SevenNet-l3i5+D3(BJ) (machine-learned potential) run on α-krypton difluoride (space group No. 139), under an applied pressure of 1 GPa finished: cell volume per atom = 18.8 Å³/atom
B1WC run on Ga2Se3 (gallium(III) selenide) (space group No. 169), (10-10)-plane biaxial strain: +1% finished: theoretical min. direct gap = 1.858 eV; vs observed: unstrained Ga2Se3 (α, sphalerite, F-43m): smallest direct gap = 2.1 eV
DFT-LDA run on PbSrSbBr (space group R3m) finished: average electron effective mass = 0.23 m0
DFT-LDA run on La4SnSbTe2 (space group P2/m) (remark: doubtful: it includes the strain energy of another functional's geometry) finished: formation enthalpy = -1.35 eV per atom
SevenNet-0 (machine-learned potential) run on PdNiPtSi2 (space group No. 26) (remark: doubtful: it relaxed to a cell whose proportions differ from the given one's by over 8%) finished: cell volume per atom = 13.5 Å³/atom
DFT (PBEsol) run on Fe2P2O7 (ferrous pyrophosphate) (space group No. 12), uniaxial strain ε = -0.5% along [010] finished: magnetic moment per atom = 0.73 μ_B/atom
DFT-LDA run on La6IrO12 (space group R-3) finished: largest on-site spin moment = 1.117 μB
rev-vdW-DF2 run on ordered Mo0.25W0.75Te2 (space group No. 44), (010)-plane biaxial strain: -1% finished: strain-induced change in total energy = 2.546 meV per atom, ⟨σ∥⟩ (tension positive) = -1.585 GPa
DFT-LDA run on In6PBi2Sb3 (space group Cm) finished: theoretical band gap = 0.00 eV
r2SCAN meta-GGA run on Pt8Al (space group No. 139), uniaxial strain ε = -2% along [001] finished: lattice parameter along the a axis = 8.395 Å, lattice constant c = 3.836 Å, volumetric mass density = 19.50 g/cc, mean NN distance = 2.726 Å, smallest first-neighbour distance of platinum = 2.715 Å, distance from Pt to its farthest first-shell neighbor = 2.860 Å
MACE-MPA-0 (machine-learned potential) run on Fe2Co3Sn (space group No. 164) (remark: without LO-TO splitting) finished: top zone-centre optical mode = 246 cm⁻¹
r2SCAN meta-GGA run on LiHg2TlTe4 (space group No. 40) (remark: doubtful: it includes the strain energy of another functional's geometry) finished: formation enthalpy = -0.39 eV per atom